DFT results

We ran rev-vdW-DF2 on a layer of F atoms adsorbed on the (110) surface of RuAl terminated by Al and Ru (θ_F = 5.3 atoms/nm²) (remark: this method missed its lab check on pure metals) and found that its mean adsorption energy per F atom (F taken from gaseous HF minus ½ H2, negative if exothermic) is -1.04 eV. When a layer of atomic F on the Si-terminated tetragonal WSi2(112) surface (θ_F = 4.8 atoms/nm²) is calculated with RPBE on rescaled rev-vdW-DF2 geometries (remark: the same calculation in rev-vdW-DF2 missed its lab check on pure metals), the mean adsorption energy per F atom (F taken from gaseous HF minus ½ H2, negative if exothermic) is -1.54 eV.